Calculations on a Ga dangling bond back-bonded to three N atoms near the interface of SiO2 on the polar faces of GaN (0.7 Å into the GaN from interface 1, the Ga face, (0001), of GaN against SiO2, total charge 0, reaction: among the atoms of Ga-H + HF, a step that breaks Ga-O and F-H and forms Ga-F and H-H) with HISS (remark: one path at one site in one model; the H2 is bound to the site; an end point may not be fully relaxed; not checked against measurements) yield an energy of the initial state relative to the neutral passivated site alone and HF in the gas of -0.06 eV.